First-principles data

- KZnBi2 in I4/mmm: r²SCAN total magnetic moment per atom 0.0 Bohr magnetons per atom
- KScBr4 in P2_1/c: r²SCAN total magnetic moment per atom 0.0 Bohr magnetons per atom
- MgFe(CN)4 in Cmmm: r²SCAN total magnetic moment per atom 0.0 Bohr magnetons per atom
- V3NiSb4 in Pma2: r²SCAN largest atom-resolved magnetic moment 2.18 μ_B, magnetisation μ_0M 0.00 T, magnitude of the spin polarization at the Fermi level 0.0 %, min(E_non-FM) − E_FM -216.7 meV per magnetic atom